r2SCAN predicts that the trigonal Sc₄B₂N₃ (10-13) surface in No. 164 has a workfunction of 2.97 eV.